Task: estimate the RPBE result for Co substituting for Cu at the (101)[010] symmetric tilt grain boundary in θ-CuAl2 (1.08 solute atoms per nm²) (remark: not checked against measurements; a lower structure of the clean boundary exists).
Answer: energy of segregation from the same kind of site in bulk CuAl2 to the most stable site (negative if bound) -0.19 eV